First-principles data

crystal, case, method, remark, ΔE for O transfer (film → electrode) [eV]
ferroelectric orthorhombic (Pca2_1) Hf0.5Zr0.5O2(001) sandwiched between short-circuited Si-terminated MoSi2(001) electrodes, "8 cation planes thick, ordered alloy, tetragonal MoSi2 strained to fit the film, abrupt single-domain model, polarization counted from cubic fluorite, polarized from bottom to top, with one O moved from the film's outermost layer into the electrode at the bottom interface, one per 53 Å², neutral cell", LDA on r²SCAN+rVV10 geometries, not checked against measurements; an unfinished lab check has two electrodes in the wrong order, 3.31
ferroelectric orthorhombic (Pca2_1) Hf0.5Zr0.5O2(001) sandwiched between short-circuited Co-terminated CoSi2(001) electrodes, "8 cation planes thick, ordered alloy, fluorite-type CoSi2 strained to fit the film, abrupt single-domain model, polarization counted from cubic fluorite, polarized from bottom to top, with one O moved from the film's outermost layer into the electrode at the bottom interface, one per 53 Å², neutral cell", PBEsol with a finer k-mesh on r²SCAN+rVV10 geometries, not checked against measurements; the electrode is strained by up to 5.1%; an unfinished lab check has two electrodes in the wrong order, 2.51
(001)-oriented polar orthorhombic Hf0.5Zr0.5O2 (space group Pca2_1) between short-circuited (111)-oriented platinum electrodes, "8 cation planes thick, ordered alloy, fcc Pt strained to fit the film, abrupt single-domain model, polarization counted from cubic fluorite, polarized from bottom to top, with one O moved from the film's outermost layer into the electrode at the bottom interface, one per 53 Å², neutral cell", r²SCAN+rVV10, not checked against measurements; the electrode is strained by up to 5.7%; an electrode reconstructed; an unfinished lab check has two electrodes in the wrong order, 3.04
(001)-oriented polar orthorhombic Hf0.5Zr0.5O2 (space group Pca2_1) between short-circuited (110)-oriented rhodium electrodes, "8 cation planes thick, ordered alloy, fcc Rh strained to fit the film, abrupt single-domain model, polarization counted from cubic fluorite, polarized from bottom to top, with one O moved from the film's outermost layer into the electrode at the top interface, one per 79 Å², neutral cell", PBEsol on r²SCAN+rVV10 geometries, not checked against measurements; an unfinished lab check has two electrodes in the wrong order, 3.54
short-circuited TiN(111)/Pca2_1-Hf0.5Zr0.5O2(001)/TiN(111) heterostructure with each electrode terminated by its Ti plane, "8 cation planes thick, ordered alloy, rock-salt TiN strained to fit the film, abrupt single-domain model, polarization counted from cubic fluorite, polarized from bottom to top, with one O moved from the film's outermost layer into the electrode at the bottom interface, one per 79 Å², neutral cell", spin-polarized r²SCAN+rVV10 on geometries relaxed without spin, not checked against measurements; an electrode reconstructed; the vacancy moved or changed its form; the defect is spread over several sites; an unfinished lab check has two electrodes in the wrong order; the film became distorted at an interface, 0.41
(001)-oriented polar orthorhombic Hf0.5Zr0.5O2 (space group Pca2_1) between short-circuited (110)-oriented tungsten electrodes, "8 cation planes thick, ordered alloy, bcc W strained to fit the film, abrupt single-domain model, polarization counted from cubic fluorite, polarized from bottom to top, with one O moved from the film's outermost layer into the electrode at the top interface, one per 79 Å², neutral cell", LDA on r²SCAN+rVV10 geometries, not checked against measurements; an unfinished lab check has two electrodes in the wrong order, 2.88
a shorted capacitor of polar (Pca21) Hf0.5Zr0.5O2 (001) between RuAl(110) electrodes, "8 cation planes thick, ordered alloy, CsCl-type RuAl strained to fit the film, abrupt single-domain model, polarization counted from cubic fluorite, polarized from bottom to top, with one O moved from the film's outermost layer into the electrode at the bottom interface, one per 79 Å², neutral cell", RPBE on r²SCAN+rVV10 geometries, not checked against measurements; an unfinished lab check has two electrodes in the wrong order, 2.50
ferroelectric orthorhombic (Pca2_1) Hf0.5Zr0.5O2(001) sandwiched between short-circuited Si-terminated WSi2(001) electrodes, "8 cation planes thick, ordered alloy, tetragonal WSi2 strained to fit the film, abrupt single-domain model, polarization counted from cubic fluorite, polarized from bottom to top, with one O moved from the film's outermost layer into the electrode at the bottom interface, one per 53 Å², neutral cell", PBEsol on r²SCAN+rVV10 geometries, not checked against measurements; an unfinished lab check has two electrodes in the wrong order, 3.47
short-circuited TaN(111)/Pca2_1-Hf0.5Zr0.5O2(001)/TaN(111) heterostructure with each electrode terminated by its Ta plane, "8 cation planes thick, ordered alloy, rock-salt TaN strained to fit the film, abrupt single-domain model, polarization counted from cubic fluorite, polarized from bottom to top, with one O moved from the film's outermost layer into the electrode at the top interface, one per 79 Å², neutral cell", LDA on r²SCAN+rVV10 geometries, not checked against measurements; an electrode reconstructed; the vacancy moved or changed its form; the defect is spread over several sites; an unfinished lab check has two electrodes in the wrong order, 1.50
short-circuited IrO2(100)/Pca2_1-Hf0.5Zr0.5O2(001)/IrO2(100) heterostructure with each electrode terminated by its O plane, "8 cation planes thick, ordered alloy, rutile IrO2 strained to fit the film, abrupt single-domain model, polarization counted from cubic fluorite, polarized from bottom to top, with one O moved from the film's outermost layer into the electrode at the bottom interface, one per 79 Å², neutral cell", PBEsol with a finer k-mesh on r²SCAN+rVV10 geometries, not checked against measurements; the defect is spread over several sites; an unfinished lab check has two electrodes in the wrong order; the film became distorted at an interface, 5.36